Calculated properties

Compound, System, Theory, Remark, "sum of the lowest formation energy and the long-range migration barrier, charge +1 [eV]"
H at an interstitial site in amorphous In-Ga-Zn oxide (In:Ga:Zn = 2:2:1 at. ratio), "168-atom sample no. 7, Fermi level at the conduction band minimum, against ½H2", HSE06 (relaxed in HSE06), "a learned potential made the glass; the activation energy is too high, to judge by measurements", 0.16
hydrogen interstitial (H_i) in amorphous Sn-Zn oxide with Sn:Zn = 1:1, "155-atom sample no. 5, Fermi level at the conduction band minimum, against ½H2", r2SCAN meta-GGA, "a learned potential made the glass; the activation energy is too high, to judge by measurements on In-Ga-Zn oxides", -0.15
interstitial H in amorphous In-Ti oxide (In:Ti = 5:1), "155-atom sample no. 1, Fermi level at the conduction band minimum, against ½H2", HISS, "a learned potential made the glass; the activation energy is too high, to judge by measurements on In-Ga-Zn oxides; the highest saddle's energy is only estimated", 0.47
H at an interstitial site in amorphous In-Ga-Mg oxide (In:Ga:Mg = 1:1:1 at. ratio), "154-atom sample no. 3, Fermi level at the conduction band minimum, against ½H2", HISS, "a learned potential made the glass; the activation energy is too high, to judge by measurements on In-Ga-Zn oxides", 1.23